Formula; Case; Theory; Remark; Result
interstitial O near the interface of amorphous HfO2 on amorphous InGa3Zn2O8; 0.7 Å into the amorphous HfO2 from interface 1, bonded to 2 O at charge +2, bonded to 2 Hf + 2 Zn at charge -2; HSE06 hybrid DFT; "one site in one model; a metastable level; includes a wider rearrangement of the stack; not converged with the cell's size; this method missed its lab check"; "(0/-1) charge transition level above the a-InGa3Zn2O8 VBM 2.39 eV; trap depth below the conduction band of amorphous InGa3Zn2O8, 0/-1 transition 0.47 eV; (0/-1) charge transition level above the a-HfO2 VBM 1.83 eV; trap depth below the conduction band of amorphous HfO2, 0/-1 transition 3.72 eV"
Zn on Al's site near the interface of amorphous Al2O3 on amorphous InGa3Zn2O8; 0.7 Å into the amorphous Al2O3 from interface 1, at a site bonded to 6 O; HISS; "one site in one model; the glass itself may hold the carrier; involves a charge at which the stack's own anions bond to each other; not converged with the cell's size; the same calculation in HSE06 missed its lab check"; (+1/0) charge transition level above the a-InGa3Zn2O8 VBM 0.98 eV